{"formula": "Ba2Sn3Ge", "sg": "Imm2", "xc": "PBEsol", "formation energy [eV atom⁻¹]": -0.6}
{"formula": "AlNiCoSi₂", "sg": "Pm, no. 6", "xc": "SevenNet-0 (machine-learned potential)", "Voigt–Reuss–Hill shear modulus [GPa]": 32.62, "E_VRH [GPa]": 90.60, "highest zone-center phonon frequency of the computed cell [cm-1]": 381.0, "ΔE relative to the P2/c configuration [meV/atom]": -0.006, "νH": 0.389, "isotropic aggregate VP [km/s]": 5.839}
{"formula": "BiBaCs", "sg": "P4/nmm, no. 129", "case": "at 3 GPa", "xc": "PBEsol", "theoretical direct band gap [eV]": 0.602}
{"formula": "Zn₂Pb₃CdO₆", "sg": "Cmm2, no. 35", "xc": "MS1", "theoretical direct band gap [eV]": 1.281}
{"formula": "stannite-type MnCu₂GeSe₄", "xc": "r2SCAN", "Voigt–Reuss–Hill shear modulus [GPa]": 24.35, "E_VRH [GPa]": 64.94, "C11 [GPa]": 85.94, "C12 [GPa]": 58.40, "C13 [GPa]": 53.57, "C33 [GPa]": 83.18}
{"formula": "Sn₂Pb₃MgS₆", "sg": "P3m1, no. 156", "xc": "r2SCAN", "ρ [g/cm^3]": 6.096, "mean nearest-neighbour distance [Å]": 2.872, "cell parameter a [Å]": 4.083, "unit-cell parameter c [Å]": 20.29, "S-site bond length averaged over the 6 nearest neighbours [Å]": 2.904}
{"formula": "In₅B₂N₅P₂", "sg": "R3m, no. 160", "xc": "r2SCAN+rVV10", "formation energy [eV atom⁻¹]": 0.3}
{"formula": "Al₆Si₅", "sg": "R3̄c, no. 167", "case": "at 5 GPa", "xc": "PBEsol", "theoretical Eg [eV]": 0.4}
{"formula": "PtRh₅Fe₂", "sg": "I4/mmm, no. 139", "case": "+3% biaxial strain in the (001) plane", "xc": "PBEsol", "mean atomic volume [Å^3/atom]": 14}
{"formula": "Pd₄FeNb", "sg": "Cmmm, no. 65", "xc": "v2-sregTM", "electronic DOS in a window of about ±0.4 eV centered on the Fermi energy [states/eV per atom]": 0.644, "maximum site-projected spin moment [μ_B]": 2.481}
{"formula": "Ag₃GeF₇", "sg": "R3m, no. 160", "case": "-3% uniaxial strain along [11-20]", "xc": "evGW@r2SCAN", "theoretical Eg [eV]": 4.2}
{"formula": "ordered Hf₀.₂₅Ti₀.₇₅Se₂", "sg": "C2/m, no. 12", "case": "+1.5% biaxial strain in the (001) plane", "xc": "PBEsol", "strain energy per atom [meV/atom]": 2.710, "⟨σ∥⟩ (tension positive) [GPa]": 1.450}
{"formula": "Al₄NiLa₂Ge₂", "sg": "I4/mmm, no. 139", "case": "+1.2% biaxial strain in the (100) plane", "xc": "PBEsol", "electronic DOS in a window of about ±0.2 eV centered on the Fermi energy [states/eV per atom]": 0.506, "strain energy per atom [meV/atom]": 2.925, "⟨σ∥⟩ (tension positive) [GPa]": 1.983}
{"formula": "Ca3FeRuSe8", "sg": "R3m", "xc": "PBEsol", "mean atomic volume [Å^3/atom]": 24}
{"formula": "SnNbTi₂", "sg": "Cmcm, no. 63", "xc": "MACE-MPA-0 (machine-learned potential)", "remark": "without LO-TO splitting", "maximum zone-center phonon frequency (no LO-TO splitting) [cm-1]": 221}
{"formula": "La₃GeS₂", "sg": "C2/m, no. 12", "case": "Immm order", "xc": "r2SCAN", "mean atomic volume [Å^3/atom]": 27}